Simulation summary

Calculations on AuRhSr2 [No. 11] with r²SCAN yield a 4d-projected electron count per Rh site in the occupied bands of 9.0, a centroid of the occupied Rh 4d PDOS (E_F = 0) of -1.08 eV, a 5d-projected electron count per Au site in the occupied bands of 9.8 and a centroid of the occupied Au 5d PDOS (E_F = 0) of -4.47 eV.
Calculations on CsB3H8 [No. 63] with r²SCAN yield an electron band mass of 1.20 m0.
Calculations on OsCaBa2N4 [No. 59] with r²SCAN yield a volume per atom of 19 Å³/atom.
With r²SCAN, we obtain for ZnCu2Sc [No. 194] a ρλ along the worst axis of 12.9 ×10⁻¹⁶ Ω m².